According to r2SCAN, GaKH2 [Cmcm, no. 63] has a calculated band gap Eg of 1.46 eV.
At the HSE06 level, neutral antisite Si on the Cu sublattice (SiCu) in Cu2BaSi [R-3m, no. 166] (32-atom supercell, referenced to the pure elements) (remark: doubtful: it includes the strain energy of another functional's geometry) shows an energy of formation of 0.20 eV.
At the PBEsol level, a (001)-oriented slab of In4RuLa (ca. 15 Å thick, in the ordered crystal's own setting) shows a lattice parameter along the a axis of 4.402 Å, a b lattice parameter of 8.434 Å, an average distance from each atom to its closest neighbor of 2.809 Å and a vertical height h between the lowest and highest atoms of 12.65 Å.
According to r2SCAN, substitutional Nb on the vanadium site (Nb_V) (14-fold site) in CrV3 [P4/mmm, no. 123] (substituted fraction x = 1/24) has a lattice parameter along the a axis of 2.938 Å, a lattice parameter c of 5.965 Å, an average nearest-neighbor distance at the 14-coordinate dopant site of 2.770 Å and a relative change in volume per atom of 1.208 %.